Formula & Space group & Case & Method & Remark & Result \\
\hline
Ta & Im-3m & Be on Ta's site & r2SCAN + defect scattering theory & - & residual resistivity per atomic percent in the dilute limit 5.15 μΩ cm per at.% \\
gaseous CoBr3⁺ & - & quartet, rearranged, cation of: cobalt tribromide & ωB97X-D3(BJ) & - & zero-point vibrational energy (ZPVE) 0.064 eV \\
α-cristobalite SiO2(101) slab terminated by 4.9 single Si–OH groups per nm² of surface & - & etch step (*O)SiF3 + CH2F2(g) → *OCH2F + SiF4(g) (CH2F2 breaking the last Si-O back bond; once the site has reacted with 2 HF), 1.63 nm² cell & HSE06-D3(BJ)//r2SCAN+rVV10 with a ωB97M-V cluster correction & not checked against measurements & E_ads = E(surface + reactant) − E(surface) − E(reactant) -0.33 eV; relative energy of the separated products (separated reactants = 0) 0.04 eV; adsorbed product complex energy with respect to the isolated reactants -0.41 eV; energy required to desorb the volatile reaction product 0.44 eV \\
amorphous In-Ga-Zn oxide (In:Ga:Zn = 2:1:2) & - & metal with a share of the trapped electrons at an O vacancy holding one H (charge -1; with two electrons trapped on metals) & r2SCAN ΔSCF & not checked against measurements; a learned potential made the glass; without the cell's charged background, about 0.2 eV higher per unit of positive charge; some sites may ionize in a larger cell; some sites aren't minima in HSE06; some sites include a lasting rearrangement of the glass; most sites are probably less stable than at charge +1 & In 3d core-level shift (CLS) averaged over 10 In sites and referenced to the mean In binding energy in the defect-free film -0.32 eV; In 3d XPS binding-energy shift from the element's average in the defect-free film (lowest of 10 sites occupied by In) -0.69 eV; In 3d core-level binding energy shift relative to the In average in the defect-free film (maximum over 10 sites where the atom is In) -0.03 eV \\
otherwise H-covered Ge(110) & - & reaction SnH3* → SnH* + H2(g) (elimination from an adsorbed fragment; the group's H leaves with one of its own H atoms) at two bonded surface atoms (Ge-SnH3 and Ge-H), 1.36 nm² cell & r2SCAN+rVV10 & not checked against measurements; a higher saddle may lie on the way; the surface rearranged as it relaxed & forward activation energy 1.46 eV; backward barrier from the adsorbed products 1.06 eV \\
Cu at the (20-21)[1-210] symmetric tilt grain boundary of hcp Ru & - & substituting for Ru 2.2 Å from the boundary plane, one solute atom per 0.72 nm² & DFT (r2SCAN) & this method missed its lab check & segregation energy relative to a substitutional site in bulk Ru (negative = favorable segregation) -0.31 eV \\
clean rutile SnO2(110) & - & Mo atom (in ClMoO2; bonded to 2 O and Cl, and to 3 O of the surface) of the adsorbed product of the step MoO2Cl2 → MoO2Cl* + Cl*, coverage 0.78 per nm² & PBEsol ΔSCF on r2SCAN+rVV10 geometries & its lab check passed, but had no case like this; its calibration, in a metal, may not carry over; the product may have lower forms; less sure, as electrons probably drifted into a level that the hole pulls down; functionals disagree widely; less sure for a transition metal in a compound & Mo 3d5/2 XPS peak position on a binding-energy scale zeroed at the adsorbate-free surface's vacuum level and calibrated with one measured line 238.30 eV \\
amorphous SiO2 on an amorphous InGaZnO4 substrate & - & O atom (bonded to 1 H at 0.97 Å, 1 Zn at 2.13 Å and 2 In at 2.25 to 2.29 Å; bonded to the added H; 2.4 Å into the amorphous InGaZnO4 from the interface) at a Ga vacancy with added H (charge 0; 2.8 Å into the amorphous InGaZnO4 from the interface) in a stack & PBEsol ΔSCF on HSE06 geometries & atoms' shifts narrowly missed their lab check; one small model of the interface; includes a wider rearrangement of the stack & ΔEB(O 1s) relative to the same atom in the defect-free system 1.15 eV; O 1s initial-state shift referenced to the same atom without the defect 0.46 eV; final-state contribution to the O 1s core-level shift relative to the same atom without the defect 0.69 eV \\
indium zinc oxide (amorphous, 1 In per 3 Zn) & - & Zn atom (with a share of the trapped electrons; neighbours O at 1.92 and 1.94 Å; nearest metal Zn at 2.39 Å; 1.74 Å from the defect) at an O vacancy holding one H (charge -1; as H on metal; the missing O was bonded to 1 In and 3 Zn; nearest metals Zn at 1.5 Å, Zn at 1.7 Å, Zn at 1.8 Å, Zn at 2.6 Å and Zn at 2.9 Å) & HSE06 on r2SCAN geometries & such values missed their lab check; a learned potential made the glass; metals trap two of the electrons, and in HSE06 such forms are almost never as stable as charge +1 & ⁶⁷Zn quadrupole coupling C_Q (eQV_zz/h) 45.6 MHz; quadrupolar asymmetry parameter ηQ 0.28 \\
[Cu(C3H4N2)(OH)] species in an aqueous medium & - & linear, singlet, ligand bound by 1 ring N, protonated at ring N; ligand, in any protonation state: imidazole & ωB97M-V/SMD//B3LYP-D4 with 12 explicit outer waters & - & total IAO charge on the outer water molecules -0.12 e \\
bare RuAl (110) substrate & - & C atom (in C11H22HfN3; bonded to 3 H and N; one of 6 alike) of reacted HfCp(NMe2)3 (split into C11H22HfN3 (on Al and Ru) and H (on Ru)), coverage 1.00 per nm² & RPBE ΔSCF on r2SCAN+rVV10 geometries & its lab check passed, but had no case like this; other products may be lower & BE(C 1s) relative to the Fermi edge with single-line experimental calibration 285.21 eV \\
substrate-free Hf0.5Zr0.5O2 film with a thickness of 6 cation layers, cut parallel to the (010) plane of the polar Pca21 crystal & - & polar axis c, Hf and Zr in alternate planes, with 1 NH3 taken up on each face per 27 Å² cell & r2SCAN+rVV10 & not checked against measurements & d_1,2 (cation layers numbered from the surface, mean of both surfaces) 2.273 Å; d_2,3 (cation layers numbered from the surface, mean of both surfaces) 2.701 Å; d_3,4 (cation layers numbered from the surface, mean of both surfaces) 2.328 Å \\
dimerized Si(100) (2×1) with a monolayer of H, one on each dimer atom & - & C atom (in C2H5O; bonded to 3 H and C) of reacted MeCHO (turned into C2H5O (with H from the slab, on Si)), coverage 0.85 per nm² & r2SCAN ΔSCF on r2SCAN+rVV10 geometries & not checked against measurements; other products may be lower & core-level C 1s binding-energy shift (relative to C bonded to 3 H and C in gaseous MeCHO) -1.81 eV; initial-state part of the C 1s shift (relative to C bonded to 3 H and C in gaseous MeCHO) -0.41 eV; final-state (screening) part of the C 1s shift (relative to C bonded to 3 H and C in gaseous MeCHO) -1.40 eV \\
gaseous Zr(NHMe)(OMe)3 & - & name: trimethoxo(methylamido)zirconium & binary-encounter-Bethe (BEB) theory on Hartree-Fock orbitals with an ωB97M-V threshold & not checked against measurements; Hartree-Fock's electronic state may differ from DFT's & total electron-impact ionization cross section at 70 eV 21.9 Å²; total electron-impact ionization cross section at 100 eV 21.8 Å²; total electron-impact ionization cross section at 200 eV 18.0 Å²; total electron-impact ionization cross section at 500 eV 10.8 Å²; total electron-impact ionization cross section at 1000 eV 6.65 Å² \\
aminated monoclinic HfO2(001), with 3.8 bridging NH2 and 3.8 bridging OH per nm² & - & reaction N-H* + HfCl4 → N-HfCl3* + HCl (first ligand exchange), 1.06 nm² cell & transition-state theory on RPBE//r2SCAN+rVV10 & r2SCAN+rVV10 missed its lab check on barriers; other bonds change too; the products lie above the transition state & lg(k/s⁻¹), adsorbed state → TS, at 100 °C -10.5; lg(k/s⁻¹), adsorbed state → TS, at 200 °C -5.5; lg(k/s⁻¹), adsorbed state → TS, at 300 °C -2.3; lg(k/s⁻¹), adsorbed state → TS, at 400 °C 0.0 \\
CH2 on Ir(111) precovered with 0.25 ML O in fcc sites, (2×2) cell & - & coverage 0.98 per nm², reacted: split into CH (on Ir and O) and H (on Ir), 1 C-H bond opened & vdW-DF2 & not checked against measurements; other products may be lower & reactive adsorption energy relative to the gas-phase molecule (negative = exothermic) -3.94 eV \\